First-principles data

Compound; Symmetry; Case; Theory; Remark; Result
Cu2InAl3; Fmm2; (110) surface, 6.6 Å film; DFT-PBE; doubtful; density of states within about 0.2 eV of the Fermi level 0.316 states/eV per atom
PtNiGeSi; Pmc21; (010) surface, 17.7 Å film; DFT-PBE; -; density of states within about 0.2 eV of the Fermi level 0.402 states/eV per atom
Cu3Al intermetallic; Pmmn; -; DFT-PBE; -; density of states within about 0.2 eV of the Fermi level 0.329 states/eV per atom
cobalt boride CoB; Pnma; -; DFT-PBEsol; doubtful; density of states within about 0.2 eV of the Fermi level 0.178 states/eV per atom
copper thallium selenide Cu2TlSe2; I4/mmm; (101) face, film thickness 7.3 Å; DFT-PBEsol; -; density of states within about 0.2 eV of the Fermi level 0.396 states/eV per atom
Ru4CoNiAl6 intermetallic; Cmmm; (010) face, film thickness 18.5 Å; DFT (r2SCAN); -; "density of states within about 0.2 eV of the Fermi level 0.475 states/eV per atom; spin polarisation near the Fermi level -20.82 %; largest spin moment on one atom 0.926 μB"
TaNbCN; Cm; -; DFT-PBE; -; "density of states within about 0.2 eV of the Fermi level 0.526 states/eV per atom; mean Fermi velocity 3.341 10⁵ m/s"
NiAl intermetallic; C2/m; (100) face, film thickness 10.7 Å; vdW-DF-C09; -; density of states within about 0.2 eV of the Fermi level 0.593 states/eV per atom
LiPt intermetallic; -; slab model of the (11-20) surface, thickness t ≈ 8 Å; DFT (LDA); -; density of states within about 0.2 eV of the Fermi level 0.525 states/eV per atom
TlIn intermetallic; R-3m; (11-20) face, film thickness 5.2 Å; LDA (VWN); -; density of states within about 0.2 eV of the Fermi level 0.605 states/eV per atom
zirconium niobium carbide Zr3NbC4; R-3m; (11-20) face, film thickness 8.2 Å; DFT-PBE; -; density of states within about 0.2 eV of the Fermi level 0.314 states/eV per atom
FeB; Cmcm; (001) surface, 10.3 Å film; DFT (r2SCAN); -; "density of states within about 0.2 eV of the Fermi level 0.546 states/eV per atom; spin polarisation near the Fermi level -52.14 %; largest spin moment on one atom 2.178 μB"
AgCu2Sn intermetallic; -; slab model of the (100) surface, around 9 Å in thickness, indices relative to the ordered structure's axes, outermost Sn exchanged for Al; DFT (r2SCAN); -; density of states within about 0.2 eV of the Fermi level 0.354 states/eV per atom
α-Sc(0001) surface; -; film thickness 5.1 Å; DFT-PBE; -; density of states within about 0.2 eV of the Fermi level 2.784 states/eV per atom
FeB-type TiSi(001) surface; -; film thickness 7.5 Å; DFT-PBEsol; -; density of states within about 0.2 eV of the Fermi level 1.068 states/eV per atom
PtInGa intermetallic; F-43m; (110) face, film thickness 4.4 Å; DFT-PBEsol; -; density of states within about 0.2 eV of the Fermi level 0.583 states/eV per atom